Computed values

With SevenNet-0 (machine-learned potential), we obtain for Sc3Pt2Ga (Immm) a shear modulus (Hill average) of 19.50 GPa, a Young's modulus (Hill average) of 55.31 GPa, a Poisson's ratio (Hill average) of 0.418, a longitudinal speed of sound in a polycrystal of 4.010 km/s, a transverse speed of sound in a polycrystal of 1.505 km/s and an elastic Debye temperature of 190.2 K.

Calculations on a two-dimensional structure of SnSe (strained +3% along both in-plane axes) with SevenNet-0 (machine-learned potential) yield a lowest optical phonon at the zone centre (negative if imaginary) of 42.28 cm⁻¹.

With revTPSS, we obtain for Au$_{3}$Sb (Pm$\bar{3}$m, no. 221) an energy of formation of 0.0 eV/atom.

With PET-OMAD-S (machine-learned potential), we obtain for Ta6W5Nb (Immm) (-0.5% biaxial strain in the (001) plane) a volume of 17 Å³/atom.

Calculations on NbAl$_{5}$ (R32, no. 155) with HSE yield a bulk modulus of 112 GPa.

With r²SCAN, we obtain for Ti$_{2}$Co$_{4}$GaAl (P4/mmm, no. 123) (P4/mmm-type order, 67% pairs of dissimilar atoms) a lattice constant a of 4.089 Å, a lattice constant c of 5.874 Å, a density of 7.239 g/cm³ and a mean distance to the nearest neighbour of 2.514 Å.

Calculations on Sr$_{2}$MnZnO$_{2}$SeS (P3m1, no. 156) with GGA-PBEsol (remark: doubtful: a reported test of magnetic order or of stability may not show what is said of it) yield a net moment of 0.6 μB/atom.

Calculations on NiCo2 (Fd-3m) with PBEsol+SOC yield a net moment of 1.3 μB/atom.

Calculations on TiFeCo4 (F-43m) with GGA-PBEsol (remark: doubtful) yield an energy of formation of -0.2 eV/atom.

With r2SCAN+rVV10, we obtain for C12H4I4O2S4 (P-1) (at 4 GPa) a longest distance from H to its first shell of neighbours of 1.078 Å and a change in volume of -14.44 %.

Calculations on K$_{2}$TcFCl$_{5}$ (I4mm, no. 107) with r2SCAN+SOC yield a density of states within about 0.2 eV of the Fermi level of 1.165 states/eV per atom.

With OFR2, we obtain for Mo$_{2}$Co$_{5}$NiAl$_{4}$ (I4/mmm, no. 139) a volume of 12 Å³/atom.